Calculated properties

At the EAM (force field) level, TiPd₇ [I4/mmm] (+1.2% biaxial strain in the (100) plane) (remark: without LO-TO splitting) shows a highest Γ-point phonon frequency of 251 cm⁻¹.
According to DFT-r2SCAN, Ba₂Bi₃ [Immm] (remark: without LO-TO splitting) has a highest Γ-point phonon frequency of 104 cm⁻¹.
According to r²SCAN+D3(BJ), SnZr₂S₃Se₃ [P3m1] (remark: without LO-TO splitting) has a highest Γ-point phonon frequency of 334 cm⁻¹.
According to rVV10, Zr2S2SeTe [P3m1] (+1.5% biaxial strain in the (0001) plane, other dimensions held) (remark: without LO-TO splitting) has a highest Γ-point phonon frequency of 292 cm⁻¹.